Calculated properties

The etch step I2(g) → I (on its neighbour I) + I (on the site's own Ge), with the surface's Ge-I parted, which frees I2 (the first reaction of I2 near the Ge-Si back bond of (*Si)GeI3) on Si(111), with one H on each top Si atom (1.15 nm² cell) was studied in RPBE//r2SCAN+rVV10 (remark: not checked against measurements), where its E_ads before reaction (negative = bound) equals 0.14 eV and its reaction energy with the separated reactants as the zero of energy equals 0.12 eV.

The reaction Ge2H6(g) → GeH3* + GeH3* (dissociative adsorption) at two bonded surface atoms (bare Ge and bare Ge) on Si(110) surface with all other surface sites capped by H (1.25 nm² cell) was studied in r2SCAN+rVV10 (remark: not checked against measurements), where its E_ads before reaction (negative = bound) equals -0.46 eV and its reaction energy relative to the separated reactants, product at the best site found equals -2.09 eV.

The etch step (*O)2SiF2 + CF2(g) → (*O)SiF2-CF2-*O (CF2 inserting into the Si-O back bond) on F/SiO2(0001) (α-quartz, F coverage 9.7 nm⁻²) (1.44 nm² cell) was studied in rev-vdW-DF2//r2SCAN+rVV10 (remark: not checked against measurements), where its adsorption energy E_ads before reaction (negative = exothermic) equals -0.19 eV and its product energy minus the sum of the isolated reactant energies equals -0.60 eV.

Within rev-vdW-DF2//r2SCAN+rVV10, the reaction Si2H6(g) → Si2H5* + H* (dissociative adsorption) at the two atoms of one dimer (bare Si and bare Si) on clean Si0.25Ge0.75(001)-(2×1) surface of a layer commensurate with the silicon lattice (−3.0% in-plane strain) (2.36 nm² cell) (remark: not checked against measurements; one random arrangement of the alloy) is found to have an E_ads before reaction (negative = bound) of -0.55 eV and a reaction energy with the separated reactants as the zero of energy, to the product of -2.17 eV.

Within RPBE//r2SCAN+rVV10, the etch step CF4(g) → CF3 (on 1 O and 1 Ti) + F (on 1 Ti) (CF4 breaking its C-F bond) on bare anatase TiO2(001) (1.28 nm² cell) (remark: not checked against measurements) is found to have an E_ads before reaction (negative = bound) of 0.27 eV and a reaction energy with the separated reactants as the zero of energy of -1.79 eV.

The reaction O-H* + AlMe2(OiPr) → O-AlMe(OiPr)* + CH4 (first ligand exchange) on hydroxylated hexagonal La2O3(0001), with 10.0 OH per nm² (1.20 nm² cell) was studied in HSE06-D3(BJ)//r2SCAN+rVV10 (remark: not checked against measurements), where its E_ads before reaction (negative = bound) equals -3.14 eV, its energy change on going from the separated reactants to the separated products equals -3.72 eV, its energy of the separated products relative to the separated reactants, at the best site found equals -3.95 eV, its pre-desorption reaction energy, from separated reactants to adsorbed products equals -3.99 eV and its desorption energy of the volatile product equals 0.27 eV.

The etch step *ZnF + HF(g) → *ZnF-F + H (on 1 O) (HF splitting its H-F bond; once the site has reacted with 1 HF) on bare amorphous InGaZnO4 (at a site with one Zn that starts bonded to F at 1.96, O at 1.96, O at 1.98 and O at 2.04 Å, 1.16 nm² cell) was studied in RPBE//r2SCAN+rVV10 (remark: not checked against measurements; one patch of a glass that a learned potential made; the reference surface relaxed to a lower form), where its adsorption energy E_ads before reaction (negative = exothermic) equals -0.46 eV and its product energy minus the sum of the isolated reactant energies equals -0.38 eV.

The reaction O-H* + SiMe3(NMe2) → O-SiMe3* + HNMe2 (first ligand exchange) on hydroxylated α-Al2O3(0001), with 5.1 terminal OH and 5.1 bridging OH per nm² (1.37 nm² cell) was studied in ωB97M-V//r2SCAN+rVV10 (remark: not checked against measurements), where its E_ads before reaction (negative = bound) equals -0.67 eV, its energy change on going from the separated reactants to the separated products equals -0.99 eV, its pre-desorption reaction energy, from separated reactants to adsorbed products equals -1.31 eV and its desorption energy of the volatile product equals 0.32 eV.

Within RPBE//r2SCAN+rVV10, the ligand transfer F* + AlCl(CH3)2 → CH3* + AlFCl(CH3), which hands CH3 to a top Al atom (originally bonded to 5 F) on amorphous AlF3 (1.39 nm² cell) (remark: not checked against measurements; one site of one small amorphous model) is found to have an E_ads before reaction (negative = bound) of -1.05 eV, an energy change of reaction, separated reactants to products after desorption of -0.09 eV, an energy of the adsorbed product state with respect to the separated reactants of -0.86 eV and an energy to desorb the gaseous product of 0.77 eV.

The reaction GeH4(g) → GeH3* + H* (dissociative adsorption) at two neighbouring atoms of a step's edge (bare Si and bare Si) on otherwise H-covered 4H-SiC(000-1) with bilayer steps (2.62 nm² cell) was studied in ωB97M-V//r2SCAN+rVV10 (remark: not checked against measurements; a structure isn't fully relaxed; its electronic state is in doubt), where its E_ads before reaction (negative = bound) equals -0.27 eV and its reaction energy with the separated reactants as the zero of energy, to the product equals -3.60 eV.

The ligand transfer F* + AlCl(CH3)2 → CH3* + AlFCl(CH3), which hands CH3 to a top In atom (originally bonded to 6 F) on (01-12) InF3 surface (1.17 nm² cell) was studied in ωB97M-V//r2SCAN+rVV10 (remark: not checked against measurements), where its E_ads before reaction (negative = bound) equals -2.13 eV, its energy change of reaction, separated reactants to products after desorption equals -0.35 eV, its energy of the adsorbed product state with respect to the separated reactants equals -2.08 eV and its energy to desorb the gaseous product equals 1.73 eV.

The etch step *Hf + *OH + HF(g) → *Hf-F + H2O(g) (HF turning OH into H2O) on monoclinic HfO2(-111) hydroxylated with 2.3 terminal OH, 2.3 bridging OH and 2.3 H2O per nm² (1.31 nm² cell) was studied in ωB97M-V//r2SCAN+rVV10 (remark: not checked against measurements), where its E_ads before reaction (negative = bound) equals -0.71 eV, its energy change of reaction, separated reactants to products after desorption equals -0.31 eV, its E_rxn at the best site found, isolated reactants to isolated products equals -0.48 eV and its energy of the adsorbed product state with respect to the separated reactants equals -1.43 eV.